DFT results

corundum (Al$_2$O$_3$), Zn-for-Al substitution neighboring Cu at an interstitial site, charge +1, spin 1/2, about C1 symmetry, nucleus: Cu with 6 O at 1.95 to 2.09 Å, 1 Zn at 2.18 Å and 1 Al at 2.28 Å, part of the defect and with the most spin by PBEsol on HSE06 geometries (remark: transition-metal guests' couplings missed their lab check; much of the isotropic part may be the PAW potential's error; the orbital term is left out, and may be large) → ⁶³Cu isotropic hyperfine constant -191 MHz
ZnO, Cu-for-Zn substitution neighboring a Mg-for-Zn substitution, charge +1, spin 1, about C1 symmetry, nucleus: Cu with 4 O at 1.89 to 1.90 Å, part of the defect and with the most spin by DD-PBE0 on HSE06 geometries (remark: transition-metal guests' couplings missed their lab check; much of the isotropic part may be the PAW potential's error; the orbital term is left out, and may be large) → ⁶³Cu isotropic hyperfine constant -274 MHz
rutile SnO$_2$ in P4$_2$/mnm, No. 136, Cu-for-Sn substitution, charge 0, spin 3/2, about C2v symmetry, nucleus: Cu with 6 O at 1.92 to 2.08 Å, part of the defect and with the most spin by r2SCAN on HSE06 geometries (remark: transition-metal guests' couplings missed their lab check; the ground state is unsure; much of the isotropic part may be the PAW potential's error; the orbital term is left out, and may be large) → ⁶³Cu isotropic hyperfine constant -171 MHz
monoclinic HfO$_2$, Sr-for-Hf substitution neighboring Cu at an interstitial site, charge 0, spin 1/2, about C1 symmetry, nucleus: Cu with 4 O at 1.90 to 1.93 Å and 2 Hf at 2.55 Å, part of the defect and with the most spin by r2SCAN on HSE06 geometries (remark: transition-metal guests' couplings missed their lab check; much of the isotropic part may be the PAW potential's error; the orbital term is left out, and may be large) → ⁶³Cu isotropic hyperfine constant -356 MHz